DFT results

V₂TiN [P4/nmm], neutral N vacancy (Vac_N), supercell of 32 atoms by HSE06 hybrid DFT → density of states within about 0.4 eV of the Fermi level 0.643 states/eV per atom
Ga₂Ir₂LaSr [P-3m1], Cu incorporated on the Ir sublattice (CuIr), 1 of 8 replaced by r2SCAN meta-GGA → density of states within about 0.4 eV of the Fermi level 0.562 states/eV per atom
In₂Pt₃ [P6₃/mmc], Pd incorporated on the Pt sublattice (PdPt), 1 of 24 replaced by r2SCAN meta-GGA (remark: doubtful) → density of states within about 0.4 eV of the Fermi level 0.207 states/eV per atom
Rh₇Yb₄Sb₆ [Im-3m], Co incorporated on the Rh sublattice (CoRh) (6-fold site), 1 of 14 replaced by DFT (PBEsol) → density of states within about 0.4 eV of the Fermi level 3.589 states/eV per atom, spin polarisation near the Fermi level -16.63 %, largest spin moment on one atom 0.180 μB
Y2BiO2 [I4/mmm], Zr substituting for Bi, 1 in 5 by HSE06 hybrid DFT → density of states within about 0.4 eV of the Fermi level 0.061 states/eV per atom
TaIr [P4/mmm], neutral Ta-on-Ir antisite, 32-atom cell by HSE06 hybrid DFT → density of states within about 0.4 eV of the Fermi level 0.512 states/eV per atom
TaZr₂HfSe₈ [C2/m], neutral interstitial Zr (Zrᵢ), supercell of 24 atoms by rVV10 → density of states within about 0.4 eV of the Fermi level 0.417 states/eV per atom
GaCa₃N [Pm-3m], neutral Ga vacancy (VGa), supercell of 35 atoms by DFT (PBEsol) → density of states within about 0.4 eV of the Fermi level 0.672 states/eV per atom
ordered YAuSi₀.₇₅Ge₀.₂₅ [Cm] by DFT (PBEsol) (remark: doubtful: the average over energy may be far from the value at the Fermi level itself, and can even change the other way) → density of states within about 0.4 eV of the Fermi level 0.453 states/eV per atom
BiHf₂Ba₃O₉ [P-3], Eu incorporated on the Ba sublattice (EuBa) (site 2 of 2), 1 of 9 replaced by HSE06 hybrid DFT (remark: doubtful: the average over energy may be far from the value at the Fermi level itself, and can even change the other way) → density of states within about 0.4 eV of the Fermi level 0.087 states/eV per atom
ordered Mg₂In₂.₅Ga₀.₅ [P-1], neutral In vacancy (VIn) (next to 1 Ga, 4 In and 7 Mg), supercell of 30 atoms by HSE06 hybrid DFT → density of states within about 0.4 eV of the Fermi level 0.348 states/eV per atom
RhOsBaP₂ [I-4m2] by BEEF-vdW → density of states within about 0.4 eV of the Fermi level 0.389 states/eV per atom
hexagonal Sb₂Te, Cd incorporated on the Sb sublattice (CdSb) (site 3 of 3), 1 of 24 replaced by HSE06 hybrid DFT → density of states within about 0.4 eV of the Fermi level 0.194 states/eV per atom
Al₇Cu₂Co₅ [P4/mmm], Ir incorporated on the Co sublattice (IrCo) (site 2 of 3), 10% Ir doping by TM → density of states within about 0.4 eV of the Fermi level 0.387 states/eV per atom
InIr₇ [Fm-3m], neutral B interstitial (Bᵢ), supercell of 32 atoms by LAK → density of states within about 0.4 eV of the Fermi level 0.706 states/eV per atom
AlAg₄Mg₃ [I4/mmm], Cd incorporated on the Mg sublattice (CdMg) (14-fold site), 1 of 15 replaced by DFT-LDA → density of states within about 0.4 eV of the Fermi level 0.244 states/eV per atom